{"compound": "HfWSe2Te2", "space_group": "P3m1", "system": "at a pressure of 1.5 GPa", "method": "LDA", "calculated VBM–CBM gap [eV]": 0.00}
{"compound": "Bi2InGaC2O2", "space_group": "P3m1", "system": "on the lattice of Y2InGaC2O2", "method": "HSE06", "calculated VBM–CBM gap [eV]": 1.43}
{"compound": "K3ScF6", "space_group": "I4/m", "method": "HSE06", "calculated VBM–CBM gap [eV]": 8.54}
{"compound": "Li3AgLu4Te8", "space_group": "P-3m1", "method": "r²SCANh", "calculated VBM–CBM gap [eV]": 1.71}
{"compound": "GeBi2Sb2Te7", "space_group": "P3m1", "method": "PBE0@PBE", "calculated VBM–CBM gap [eV]": 1.16}
{"compound": "NiPtAl2", "space_group": "P4/mmm", "system": "+1.5% shear, axes [100] and [001]", "method": "PBEsol", "calculated VBM–CBM gap [eV]": 0.00}
{"compound": "Ag2O3", "space_group": "Fdd2", "method": "HSE06", "calculated VBM–CBM gap [eV]": 1.91}
{"compound": "GaInO3", "space_group": "P2/m", "measured": "GaInO3 (β-Ga2O3 type, C2/m): band gap = 3.3 eV (approximate)", "method": "HSE06", "calculated VBM–CBM gap [eV]": 2.31}
{"compound": "LiSc2BiO6", "space_group": "R3", "system": "(0001) biaxial strain, ε = -1.5%", "method": "AM05", "calculated VBM–CBM gap [eV]": 2.43}
{"compound": "Pb2CdSnTe4", "space_group": "Imma", "system": "Imma ordering, 62% unlike pairs", "method": "HSE06", "calculated VBM–CBM gap [eV]": 0.00}
{"compound": "SrMg2Sb2O8", "space_group": "P-3", "system": "at the lattice parameters of SrMg2P2O8", "method": "DSH", "calculated VBM–CBM gap [eV]": 6.60}
{"compound": "AgHg2GaSe2S2", "space_group": "P1", "system": "at the lattice parameters of AgHg2InSe2S2", "method": "B1WC", "calculated VBM–CBM gap [eV]": 0.71}
{"compound": "ScPd2Ni", "space_group": "P4/mmm", "system": "(001)-layered antiferromagnetic order", "method": "PBEsol", "calculated VBM–CBM gap [eV]": 0.00}
{"compound": "YFe2C2", "space_group": "I4/mmm", "system": "at the lattice parameters of LaFe2C2", "method": "r2SCAN", "calculated VBM–CBM gap [eV]": 0.00}
{"compound": "cubic perovskite CsCdF3", "space_group": "Pm-3m", "method": "DD-r²SCANH", "calculated VBM–CBM gap [eV]": 7.87}
{"compound": "ZnInAsTe", "space_group": "R3m", "method": "LDA", "calculated VBM–CBM gap [eV]": 0.26}